First-principles data

Formula & Symmetry & Method & Result \\
\hline
Sr$_2$CaI$_6$ & P$\bar{6}$2m, No. 189 & DFT (PBEsol) & elastic stiffness coefficient c$_{44}$ 18.05 GPa; highest zone-center phonon frequency of the computed cell 150.1 1/cm; Voigt-Reuss-Hill Poisson ratio ν$_{VRH}$ 0.332; isotropic aggregate V$_P$ 2.938 km s⁻¹; isotropic aggregate V$_S$ 1.474 km s⁻¹; Debye temperature from elastic constants 150.7 K \\
Zr$_3$Pd$_4$Sb$_4$ & I$\bar{4}$2m, No. 121 & PET-OMAD-S (machine-learned potential) & elastic stiffness coefficient c$_{44}$ 45.04 GPa; Voigt-Reuss-Hill Poisson ratio ν$_{VRH}$ 0.330; isotropic aggregate V$_P$ 4.439 km s⁻¹; isotropic aggregate V$_S$ 2.239 km s⁻¹; Debye temperature from elastic constants 265.3 K \\
HfTeH2 & R-3m & PET-OMAD-S+D3(BJ) (machine-learned potential) & elastic stiffness coefficient c$_{44}$ 7.48 GPa; Voigt-Reuss-Hill Poisson ratio ν$_{VRH}$ 0.302 \\
LiBa2CuBi2 & P-6m2 & PET-MAD-S 1.6+D3(BJ) (machine-learned potential) & elastic stiffness coefficient c$_{44}$ 23.60 GPa; Voigt-Reuss-Hill Poisson ratio ν$_{VRH}$ 0.232; isotropic aggregate V$_P$ 3.044 km s⁻¹; isotropic aggregate V$_S$ 1.799 km s⁻¹; Debye temperature from elastic constants 188.4 K \\
Au$_2$InSnSb$_2$ & R3m, No. 160 & PET-OMat-S (machine-learned potential) & elastic stiffness coefficient c$_{44}$ 7.02 GPa; Voigt-Reuss-Hill Poisson ratio ν$_{VRH}$ 0.471; isotropic aggregate V$_P$ 2.744 km s⁻¹; isotropic aggregate V$_S$ 0.642 km s⁻¹; Debye temperature from elastic constants 73.50 K \\
Pt$_2$CuAl$_2$ & P3m1, No. 156 & PET-OMat-S (machine-learned potential) & elastic stiffness coefficient c$_{44}$ 27.17 GPa; Voigt-Reuss-Hill Poisson ratio ν$_{VRH}$ 0.390; isotropic aggregate V$_P$ 4.310 km s⁻¹; isotropic aggregate V$_S$ 1.830 km s⁻¹; Debye temperature from elastic constants 244.4 K \\
TiSiC2 & P63mc & MACE-MPA-0 (machine-learned potential) & elastic stiffness coefficient c$_{44}$ 63.22 GPa; Voigt-Reuss-Hill Poisson ratio ν$_{VRH}$ 0.317; isotropic aggregate V$_P$ 7.646 km s⁻¹; isotropic aggregate V$_S$ 3.962 km s⁻¹; Debye temperature from elastic constants 583.9 K \\
KMg$_2$Cd$_2$As$_3$ & R$\bar{3}$m, No. 166 & DFT (PBEsol) & elastic stiffness coefficient c$_{44}$ 20.08 GPa; Voigt-Reuss-Hill Poisson ratio ν$_{VRH}$ 0.238; isotropic aggregate V$_P$ 3.993 km s⁻¹; isotropic aggregate V$_S$ 2.341 km s⁻¹; Debye temperature from elastic constants 263.7 K \\
RbScTe$_2$ & P$\bar{3}$m1, No. 164 & PET-OMAD-S (machine-learned potential) & elastic stiffness coefficient c$_{44}$ 19.54 GPa; Voigt-Reuss-Hill Poisson ratio ν$_{VRH}$ 0.253; isotropic aggregate V$_P$ 3.409 km s⁻¹; isotropic aggregate V$_S$ 1.962 km s⁻¹; Debye temperature from elastic constants 202.0 K \\
ordered Ti$_{0.5}$Zr$_{0.5}$Zn & P4/mmm, No. 123 & DFT (PBEsol) & elastic stiffness coefficient c$_{44}$ 92.06 GPa; Voigt-Reuss-Hill Poisson ratio ν$_{VRH}$ 0.309 \\
ZnPtH6 & R-3 & SevenNet-l3i5 (machine-learned potential) & elastic stiffness coefficient c$_{44}$ 19.52 GPa; Voigt-Reuss-Hill Poisson ratio ν$_{VRH}$ 0.291; isotropic aggregate V$_P$ 3.116 km s⁻¹; isotropic aggregate V$_S$ 1.692 km s⁻¹; Debye temperature from elastic constants 260.1 K \\
Cd3HgSTe3 & P3m1 & PET-MAD-S 1.6+D3(BJ) (machine-learned potential) & elastic stiffness coefficient c$_{44}$ 7.39 GPa; Voigt-Reuss-Hill Poisson ratio ν$_{VRH}$ 0.395; isotropic aggregate V$_P$ 3.052 km s⁻¹; isotropic aggregate V$_S$ 1.272 km s⁻¹; Debye temperature from elastic constants 134.8 K \\